Computed values

Ti2SnPtSe8 [P2/m] by rev-vdW-DF2 => V/N 23.1 Å³ per atom
orthorhombic In3GaAs2Sb2 [Pmm2, #25], uniaxial strain ε = -1% along [010] by PET-OMat-S (machine-learned potential) => E_strained − E_unstrained 0.592 meV/atom, applied uniaxial stress (σ > 0 for tension) -0.610 GPa
tetragonal B4P3Bi [I-42m, #121] by SOGGA11 => V/N 13.2 Å³ per atom
AgVF6 [R-3] by TM (remark: doubtful) => directionally averaged hole effective mass (harmonic mean) 2.009 m₀
NbCu2Al [Fm-3m] by vdW-DF-C09 => D(E) averaged from about 0.2 eV below to about 0.2 eV above E_F 0.735 states/eV per atom, average band velocity magnitude at E_F 2.976 10⁵ m/s
trigonal LaAg3Sb2 [P-3m1, #164] by mTASK => theoretical energy band gap 0.23 eV
triclinic C12H10As2Te2 [P1, #1] by DFT-LDA => directionally averaged hole effective mass (harmonic mean) 0.873 m₀
CrB-type niobium monoboride, under biaxial strain of +3% in the (010) plane by DFT-LDA => D(E) averaged from about 0.2 eV below to about 0.2 eV above E_F 0.240 states/eV per atom, average band velocity magnitude at E_F 5.388 10⁵ m/s
tetragonal Li3BiO4 [I4/mmm, #139] by DFT (PBEsol) => V/N 9.9 Å³ per atom
tetragonal YTaGe [P4/nmm, #129] by MACE-MPA-0 (machine-learned potential) => lowest Γ-point phonon frequency excluding acoustic modes (imaginary reported as negative) 97.26 1/cm
In4PAsSb2 [C2] by r2SCAN meta-GGA => V/N 31.0 Å³ per atom
Sr3Mg2Ag2Sb4 [P-3m1] by DFT (PBEsol) (remark: doubtful: the gap is so narrow that the bands may be crossed or inverted) => theoretical E_g^dir 0.587 eV